Computed values

| crystal | space group | system | method | remark | result |
|---|---|---|---|---|---|
| a rearranged form of amorphous Ta2O5 with OH, after adsorbing 0.8 HCl per nm² | - | 1.27 nm² cell | r2SCAN+rVV10 | one patch of a glass that a learned potential made; the starting surface has a lower form | valence band maximum of the slab's upper half relative to vacuum -6.92 eV; vacuum-referenced CBM projected on the upper half of the slab -3.40 eV |
| beta-Ga2O3 | C2/m | Ca on Ga's site next to In on Ga's site, charge 0, spin 1/2, on the Ga site with 6 O at a mean 2.00 Å and the Ga site with 6 O at a mean 2.00 Å, about C1 symmetry, nucleus: In with 6 O at 2.08 to 2.21 Å, part of the defect, 5.03 Å from the atom with the most spin | r2SCAN on HSE06 geometries | the isotropic part lacks core polarization | isotropic hyperfine coupling constant a_iso for ¹¹⁵In -5.42 MHz; axial hyperfine parameter b for indium-115 (with A∥ = a + 2b) 0.27 MHz |